DFT results

At the LDA level, C2H12N12O4 [C2/c, #15] (at 4 GPa) shows a CBM effective mass of 8.72 m_e.